{"formula": "Ir adatom on a free-standing 1H-MoS₂ monolayer with a single top-side S vacancy, biaxially stretched by 2%", "case": "landing site when arriving from above", "xc": "r²SCAN+rVV10", "net Bader charge of Ir [e]": -0.34, "Hirshfeld moment on Ir [Bohr magnetons]": 0.73, "M_tot [Bohr magnetons]": 1, "nearest-neighbor Ir–Mo distance [Å]": 2.49}
{"formula": "0.25 ML O(fcc)/Ir(111)-(2×2)", "case": "surface Ir atom (bonded to 9 Ir, and to C of the adsorbate; 1.1 Å below the adsorbate-free surface's top heavy atom) beside the adsorbed product of the step Ru(EtCp)2 → C14H17Ru* + H* (Ru(EtCp)2 dissociates at a C-H bond of an ethyl's CH3), surface coverage 0.98 nm⁻²", "xc": "r²SCAN on r²SCAN+rVV10 geometries", "remark": "the product may have lower forms", "ground-state Bader charge of Ir [e]": 0.08, "Ir Bader charge (core-hole state, incl. hole charge) [e]": -0.10}
{"formula": "single-atom Ir on a suspended graphene monolayer with a 21.8° misorientation tilt grain boundary built from pentagons and heptagons", "case": "in its adsorbed configuration", "xc": "r²SCAN+rVV10", "net Bader charge of Ir [e]": 0.15, "nearest-neighbor Ir–C distance [Å]": 2.00}
{"formula": "Ir-for-Ta substitution in amorphous TaB₂", "case": "sample mean, one value per site", "xc": "DFT (r2SCAN)", "remark": "a learned potential made the glass", "net Bader charge of Ir [e]": -0.59, "atoms-in-molecules (AIM) volume of Ir [Å3]": 16.7, "magnetic moment of Ir [Bohr magnetons]": 0.0, "first-neighbour distance of the Ir atom [Å]": 2.14}
{"formula": "single interstitial Ir atom in a-HfO₂", "case": "charge state +1, averaged over cells", "xc": "DFT (r2SCAN)", "remark": "a learned potential made the glass", "q_Bader(Ir) at the starting point of migration [e]": 0.49, "total magnetization at the starting point of the migration path [Bohr magnetons]": 0, "d_min(Ir–X), X = any atom, migration initial state [Å]": 2.02, "E_strain of the glass (initial state of migration) [eV]": 1.62}
{"formula": "Rh", "sg": "Fm3̄m, cubic", "case": "Ir_Rh defect", "xc": "DFT (r2SCAN)", "Ir Bader charge [e]": -0.15, "local magnetic moment on Ir [Bohr magnetons]": 0.0, "relaxation volume [Å3]": 0.5, "shortest Ir-Rh interatomic distance [Å]": 2.68}
{"formula": "one iridium atom on free-standing monolayer 1H-MoSe₂ with oxygen in place of one selenium of the upper face", "case": "adsorption site on approach from below", "xc": "r²SCAN+rVV10", "net Bader charge of Ir [e]": -0.08, "Hirshfeld moment on Ir [Bohr magnetons]": 0.53, "M_tot [Bohr magnetons]": 1, "nearest-neighbor Ir–Se distance [Å]": 2.33, "nearest-neighbor Ir–Mo distance [Å]": 2.71}
{"formula": "one Ir atom on substrate-free monolayer 1H-WS₂ with a W-centred vacancy complex that includes all six S neighbours, three from each face", "case": "in its adsorbed configuration", "xc": "r²SCAN+rVV10", "net Bader charge of Ir [e]": -0.82, "Hirshfeld moment on Ir [Bohr magnetons]": 0.00, "M_tot [Bohr magnetons]": 1, "nearest-neighbor Ir–W distance [Å]": 2.48}
{"formula": "Al2 Cu1", "sg": "I4/mcm, tetragonal", "case": "Ir_Al defect", "xc": "DFT (r2SCAN)", "Ir Bader charge [e]": -2.24, "local magnetic moment on Ir [Bohr magnetons]": 0.0, "relaxation volume [Å3]": -4.9, "shortest Ir-Al interatomic distance [Å]": 2.47, "shortest Ir-Cu interatomic distance [Å]": 2.71}
{"formula": "single interstitial Ir atom in a-Ta₅₀Si₂₀N₃₀", "case": "largest interstitial voids as initial sites, relaxed, arithmetic mean over sites", "xc": "DFT (r2SCAN)", "remark": "a learned potential made the glass", "Bader effective charge of Ir at the easiest hop's saddle, positive for electron loss [e]": -1.43, "Bader atomic volume of Ir at the saddle point of the lowest-barrier jump [Å3]": 21.4, "local moment on the Ir atom at the top of the lowest migration barrier [Bohr magnetons]": 0.0, "closest-atom distance from Ir at the transition state of the lowest-barrier diffusion hop [Å]": 2.19}
{"formula": "clean IrO₂(110)", "case": "surface Ir atom (bonded to 6 O; 1.2 Å below the surface's top heavy atom; one of 6 alike)", "xc": "r²SCAN on r²SCAN+rVV10 geometries", "remark": "the thin slab distorts", "ground-state Bader charge of Ir [e]": 1.81, "Ir Bader charge (core-hole state, incl. hole charge) [e]": 1.58}
{"formula": "single Ir atom on suspended single-layer 1T-TiS₂ with one V_S in the top face", "case": "adsorption site on approach from below", "xc": "r²SCAN+rVV10", "net Bader charge of Ir [e]": -0.35, "nearest-neighbor Ir–S distance [Å]": 2.23, "nearest-neighbor Ir–Ti distance [Å]": 2.59}